DFT results

1. MgPb2S2Se (space group Imm2), +0.5% biaxial strain in the (100) plane: GGA-PBE largest Pb–ligand distance in the first coordination shell 3.168 angstrom, out-of-plane strain ε_⊥ for the (100) orientation -0.331 %